binary-encounter-Bethe (BEB) theory on G0W0 levels//ωB97X-D3(BJ) predicts that gaseous Si(SiH3)Cl2 (name: dichloro(silyl)silicon) (remark: not checked against measurements) has a total ionization cross section at an incident electron energy of 10 eV of 0.198 Å², a total ionization cross section at an incident electron energy of 12 eV of 0.564 Å², a total ionization cross section at an incident electron energy of 15 eV of 2.54 Å², a total ionization cross section at an incident electron energy of 20 eV of 6.38 Å², a total ionization cross section at an incident electron energy of 30 eV of 11.3 Å² and a total ionization cross section at an incident electron energy of 50 eV of 14.5 Å².
binary-encounter-Bethe (BEB) theory on G0W0 levels//ωB97X-D3(BJ) predicts that gaseous RuH(PF3)4 (name: hydridotetrakis(trifluorophosphine)ruthenium) (remark: not checked against measurements) has a total ionization cross section at an incident electron energy of 10 eV of 0.165 Å², a total ionization cross section at an incident electron energy of 12 eV of 0.731 Å², a total ionization cross section at an incident electron energy of 15 eV of 2.11 Å², a total ionization cross section at an incident electron energy of 20 eV of 5.86 Å², a total ionization cross section at an incident electron energy of 30 eV of 14.7 Å² and a total ionization cross section at an incident electron energy of 50 eV of 23.9 Å².
binary-encounter-Bethe (BEB) theory on G0W0 levels//ωB97X-D3(BJ) predicts that gaseous LaCl2(NHtBu) (name: (tert-butylamido)dichlorolanthanum) (remark: not checked against measurements) has a total ionization cross section at an incident electron energy of 10 eV of 0.188 Å², a total ionization cross section at an incident electron energy of 12 eV of 1.30 Å², a total ionization cross section at an incident electron energy of 15 eV of 4.84 Å², a total ionization cross section at an incident electron energy of 20 eV of 11.0 Å², a total ionization cross section at an incident electron energy of 30 eV of 19.3 Å² and a total ionization cross section at an incident electron energy of 50 eV of 25.9 Å².
binary-encounter-Bethe (BEB) theory on Hartree-Fock orbitals with an ωB97M-V threshold gives gaseous BMe2Ph (name: dimethyl(phenyl)borane) (remark: not checked against measurements) a total ionization cross section at an incident electron energy of 10 eV of 0.307 Å², a total ionization cross section at an incident electron energy of 12 eV of 1.04 Å², a total ionization cross section at an incident electron energy of 15 eV of 2.81 Å², a total ionization cross section at an incident electron energy of 20 eV of 7.10 Å², a total ionization cross section at an incident electron energy of 30 eV of 13.5 Å² and a total ionization cross section at an incident electron energy of 50 eV of 18.9 Å².